YAlGa [P-6m2] / GAM (remark: doubtful: it relaxed to a cell whose proportions differ from the given one's by over 8%) / ΔHf -0.47 eV atom⁻¹
YSc2AlN4 [R3m] / GGA-PBEsol / ΔHf -1.72 eV atom⁻¹
TaRh [P2/m] / GGA-PBEsol / ΔHf -0.46 eV atom⁻¹
Ag3Cu [P4/mmm] / TPSS / ΔHf 0.05 eV atom⁻¹
In5AsSb4 [R3m] / AM05 (remark: doubtful: it includes the strain energy of another functional's geometry) / ΔHf -0.12 eV atom⁻¹
Sn2ZrS2Se4 [P-3m1] / LDA (remark: doubtful: it includes the strain energy of another functional's geometry) / ΔHf -0.77 eV atom⁻¹
TaV2N3 [R32] / PET-OMAD-S (machine-learned potential) / ΔHf -1.37 eV atom⁻¹
SrZn2Cl5F [Cm] / AM05 (remark: doubtful: it includes the strain energy of another functional's geometry) / ΔHf -1.78 eV atom⁻¹
RbK3Se2 [P-4m2] / GGA-PBEsol / ΔHf -1.07 eV atom⁻¹
Hf2S3Te [P3m1] / rev-vdW-DF2 / ΔHf -1.56 eV atom⁻¹
Ti3SiC [Pm-3m] / SG4 / ΔHf -0.68 eV atom⁻¹
NbW2Ir3 [P4/mmm] / PBEsol+SOC (remark: doubtful: it includes the strain energy of another functional's geometry) / ΔHf -0.37 eV atom⁻¹
KAgZrF6 [P312] / r²SCAN / ΔHf -3.19 eV atom⁻¹
FrLuTe2 [P63/mmc] / optB86b-vdW / ΔHf -1.32 eV atom⁻¹
InGaSTe [P-3m1] / PET-MAD-S 1.6+D3(BJ) (machine-learned potential) / ΔHf -0.50 eV atom⁻¹
CuAgCdGeS2Te2 [P1] / MACE-MPA-0 (machine-learned potential) / ΔHf -0.28 eV atom⁻¹
MgScAu2 [Fm-3m] / r²SCAN / ΔHf -0.79 eV atom⁻¹
CsBaCO3F [P-6m2] / SevenNet-l3i5 (machine-learned potential) / ΔHf -2.43 eV atom⁻¹
Nb3V3C2N4 [P3m1] / N12 / ΔHf -0.80 eV atom⁻¹
Cs5NaH4F2 [Cmmm] / GGA-PBEsol / ΔHf -0.97 eV atom⁻¹
LaPt2Zn2 [P4/mmm] / HSE06 / ΔHf -0.93 eV atom⁻¹
TiHfGaAl [Pmmm] / GGA-PBEsol / ΔHf -0.43 eV atom⁻¹
LaMnNbO6 [P312] / MS0 / ΔHf -2.95 eV atom⁻¹
Nb6NiPt [Pm-3] / LAK (remark: doubtful: it includes the strain energy of another functional's geometry) / ΔHf -0.21 eV atom⁻¹